Computed values

Compound	Space group	Method	V/N [Å³/atom]
FeCo4Pt6Zn	Pmm2	DFT (PBEsol)	13